Calculated properties

- AcBiBa2O6 in F-43m, no. 216: r²SCAN volume per atom 18.2 Å3/atom
- HBr2 in C2/m, no. 12: r2SCAN+rVV10 volume per atom 24.8 Å3/atom
- BiZnCs in P63/mmc, no. 194: r2SCAN+rVV10 volume per atom 38.2 Å3/atom
- V4NaO5 in Cm, no. 8: r2SCAN+U volume per atom 10.3 Å3/atom